DFT results

Task: estimate the HSE result for an O vacancy near the interface of monoclinic HfO2(001) on amorphous SiO2 (0.6 Å into the amorphous SiO2 from interface 1, total charge 0, reaction: the O vacancy + H2 → 2 H on its cations) (remark: one path at one site in one model; a lower spin state wasn't relaxed; not checked against measurements).
Answer: saddle-point energy relative to the neutral site and H2 at infinite separation 2.19 eV

Task: estimate the PBE0-D4//rev-vdW-DF2 result for solid C12H26Br2GeN2 (SMILES CC1C(C)[N](C(C)(C)C)[Ge]([Br])([Br])[N]1C(C)(C)C) (molecular crystal, space group P21/c, 4 formula units per primitive cell, hypothetical packing copied from the Si analogue, an ordered model of a disordered crystal) (remark: the same calculation in rev-vdW-DF2 missed its lab check on differences between like compounds).
Answer: electronic sublimation energy (no vibrational corrections) 86.3 kJ mol⁻¹, Δ_subH at 298 K (approximated by static Δ_subE − 2RT) 81.3 kJ mol⁻¹ and ΔE_disp (D4 part of the static sublimation energy) 97.1 kJ mol⁻¹

Task: estimate the rev-vdW-DF2//r2SCAN+rVV10 result for the reaction N(g) → N(surface) on initially unpassivated aluminum (111) surface with nitrogen adsorbed to an areal density of 4.8 atoms/nm² (0.83 nm² cell) (remark: r2SCAN+rVV10 missed its lab check; a rebuilt layer, which a real surface needn't reach).
Answer: average reaction energy from zero to this coverage -6.75 eV

Task: estimate the GGA-PBEsol result for wurtzite Al0.67Sc0.33N with Si on 12.5% of the cation sites and compensating vacancies on 4.17% of the cation sites (stress-free, one quasi-random Al24Sc16Si6N48 cell, single domain) (remark: not checked against measurements).
Answer: second-order elastic constant C11 271 GPa, second-order elastic constant C12 133 GPa, second-order elastic constant C13 115 GPa, second-order elastic constant C33 200 GPa and second-order elastic constant C44 87 GPa